First-principles data

Within optB88-vdW, the Ru$_{5}$Nb (100) surface in Cmmm, #65 (3.8 Å slab) is found to have a density of electronic states g(E) within roughly 0.2 eV on either side of the Fermi level of 1.611 states/eV per atom.
the Co$_{3}$Hf$_{2}$Sc$_{2}$ (10-11) surface in R-3m, #166 (11.2 Å slab) was studied in DFT-r2SCAN, where its density of electronic states g(E) within roughly 0.2 eV on either side of the Fermi level equals 0.613 states/eV per atom.
Within DFT-HSE06, the (110) surface of Nb3W2Mo in P4mm (4.5 Å film) is found to have a density of electronic states g(E) within roughly 0.2 eV on either side of the Fermi level of 0.997 states/eV per atom.
the Mo$_{8}$V$_{3}$ (100) surface in C2/m, #12 (4.7 Å slab) was studied in DFT-PBEsol, where its density of electronic states g(E) within roughly 0.2 eV on either side of the Fermi level equals 1.062 states/eV per atom.
A (10-11) slab of SnFe (thickness ≈ 8 Å, Ge substituted for the outermost Sn) was studied in DFT-HSE06, where its density of electronic states g(E) within roughly 0.2 eV on either side of the Fermi level equals 0.265 states/eV per atom, its DOS spin polarization near E$_{F}$ equals 18.33 % and its maximum site-projected spin moment equals 2.931 μB.
A (100) film of LaPdSb2 (about 9 Å thick, with Sn for the outermost Sb) was studied in DFT-PBEsol (remark: doubtful), where its density of electronic states g(E) within roughly 0.2 eV on either side of the Fermi level equals 0.505 states/eV per atom.
The (100) surface of ZrCoGe in P4/nmm (5.7 Å film) was studied in MS0, where its density of electronic states g(E) within roughly 0.2 eV on either side of the Fermi level equals 0.634 states/eV per atom.
Within mBEEF, the Al (001) surface in P4$_{1}$32, #213 (10.4 Å slab) is found to have a density of electronic states g(E) within roughly 0.2 eV on either side of the Fermi level of 0.408 states/eV per atom.
Within DFT-PBEsol, the (101) surface of Y5Sn3 in I4/mcm (13.5 Å film) is found to have a density of electronic states g(E) within roughly 0.2 eV on either side of the Fermi level of 1.175 states/eV per atom.
Within DFT-PBEsol, NbNi2Al5 in I4/mmm is found to have a density of electronic states g(E) within roughly 0.2 eV on either side of the Fermi level of 0.296 states/eV per atom, a Voigt–Reuss–Hill shear modulus of 92.19 GPa, a Young's modulus (Voigt–Reuss–Hill average) of 228.3 GPa, a stiffness matrix element C11 of 265.6 GPa, a stiffness matrix element C12 of 69.02 GPa and a stiffness matrix element C13 of 100.7 GPa.
Within DFT-HSE06, the (101) surface of SrNi4In2 in I4/mcm (8.3 Å film) is found to have a density of electronic states g(E) within roughly 0.2 eV on either side of the Fermi level of 0.444 states/eV per atom.
Within OFR2, V$_{2}$Ta$_{2}$C$_{3}$ in C2/m, #12 is found to have a density of electronic states g(E) within roughly 0.2 eV on either side of the Fermi level of 0.517 states/eV per atom.
Within DFT-PBEsol, the AuPdSc$_{2}$ (110) surface in P4/mmm, #123 (7.0 Å slab) is found to have a density of electronic states g(E) within roughly 0.2 eV on either side of the Fermi level of 0.819 states/eV per atom.
Within DFT-r2SCAN, a (11-20) film of TaCo2NiSi5 (about 8 Å thick (on the ordered crystal's own axes), with Ru for the outermost Co) is found to have a density of electronic states g(E) within roughly 0.2 eV on either side of the Fermi level of 0.457 states/eV per atom.
A (110) slab of GaNi$_{3}$Mn (~8 Å thick, indexed on the ordered crystal's axes) was studied in DFT-PBEsol, where its density of electronic states g(E) within roughly 0.2 eV on either side of the Fermi level equals 0.888 states/eV per atom, its DOS spin polarization near E$_{F}$ equals -6.98 % and its maximum site-projected spin moment equals 3.489 μB.
The (10-10) surface of Pd3AgCu2 in P-3m1 (7.1 Å film) was studied in DFT-PBEsol, where its density of electronic states g(E) within roughly 0.2 eV on either side of the Fermi level equals 0.713 states/eV per atom.
A (001) slab of InAg$_{2}$ (~12 Å thick ({0001} of the parent hexagonal lattice), outermost In replaced by Ga) was studied in DFT-r2SCAN, where its density of electronic states g(E) within roughly 0.2 eV on either side of the Fermi level equals 0.244 states/eV per atom.
Within DFT-PBEsol, a (101) film of Pt4AgCu5 (about 8 Å thick ({501} on the underlying tetragonal axes)) is found to have a density of electronic states g(E) within roughly 0.2 eV on either side of the Fermi level of 0.804 states/eV per atom.
Within DFT (LDA), the (110) surface of TaIr in P4/mmm (10.1 Å film) is found to have a density of electronic states g(E) within roughly 0.2 eV on either side of the Fermi level of 0.963 states/eV per atom.
the Fe$_{3}$B (010) surface in Pnma, #62 (16.3 Å slab) was studied in DFT-HSE06, where its density of electronic states g(E) within roughly 0.2 eV on either side of the Fermi level equals 0.234 states/eV per atom, its DOS spin polarization near E$_{F}$ equals -13.73 % and its maximum site-projected spin moment equals 2.990 μB.
The (010) surface of CaRhZn in Pnma (4.4 Å film) was studied in DFT-PBEsol, where its density of electronic states g(E) within roughly 0.2 eV on either side of the Fermi level equals 0.439 states/eV per atom.
the In$_{3}$Zr$_{2}$Sc (100) surface in Cmmm, #65 (4.4 Å slab) was studied in MS0, where its density of electronic states g(E) within roughly 0.2 eV on either side of the Fermi level equals 1.618 states/eV per atom.
A (11-20) film of MgSc2Au4In (about 12 Å thick ({110} on the underlying cubic axes), with Al for the outermost In) was studied in DFT-r2SCAN, where its density of electronic states g(E) within roughly 0.2 eV on either side of the Fermi level equals 0.498 states/eV per atom.
Within WC, the (100) surface of Ni5Cu6 in C2/m (12.2 Å film) is found to have a density of electronic states g(E) within roughly 0.2 eV on either side of the Fermi level of 1.320 states/eV per atom.